{"formula": "Be3MgSiN4", "sg": "#11", "xc": "DFT-r2SCAN", "volume [Å³ per atom]": 8.0}
{"formula": "vanadium dioxyfluoride (VO2F)", "sg": "#54", "xc": "r2SCAN+rVV10", "volume [Å³ per atom]": 14.1}
{"formula": "Ag2RaGeSe4", "sg": "#121", "xc": "DFT-r2SCAN", "volume [Å³ per atom]": 27.8}
{"formula": "AgCu3Sc4", "sg": "#229", "xc": "DFT-r2SCAN", "volume [Å³ per atom]": 17.8}
{"formula": "GaTiRh2", "sg": "#123", "xc": "DFT-PBEsol", "volume [Å³ per atom]": 13.9}
{"formula": "Ni2GeO4", "sg": "Fd-3m", "xc": "r2SCAN+U", "volume [Å³ per atom]": 10.0}
{"formula": "BaMn4FeGaAs2", "sg": "P4/mmm", "xc": "DFT-r2SCAN", "volume [Å³ per atom]": 18.8}
{"formula": "NbCsBAsO6", "sg": "#33", "xc": "DFT-r2SCAN", "volume [Å³ per atom]": 15.6}
{"formula": "V3NbMg4F16", "sg": "#71", "xc": "r2SCAN+U", "volume [Å³ per atom]": 12.0}
{"formula": "Zn4La6O13", "sg": "#1", "xc": "r2SCAN+U", "volume [Å³ per atom]": 14.1}
{"formula": "HgPt4La", "sg": "#186", "xc": "DFT-r2SCAN", "volume [Å³ per atom]": 19.1}
{"formula": "LiVP", "sg": "P4/nmm", "xc": "DFT-r2SCAN", "volume [Å³ per atom]": 14.9}